We ran scalar-relativistic LDA on a two-atom system of uncharged Nb and I in free space (lowest state found, classical two-body scattering using the repulsive portion of V(R), COM collision energy) (remark: not checked against measurements) and found that its diffusion cross-section Q⁽¹⁾ at E = 100 eV is 5.62 Å², its diffusion cross-section Q⁽¹⁾ at E = 300 eV is 3.52 Å², its diffusion cross-section Q⁽¹⁾ at E = 1000 eV is 1.91 Å² and its diffusion cross-section Q⁽¹⁾ at E = 3000 eV is 1.03 Å².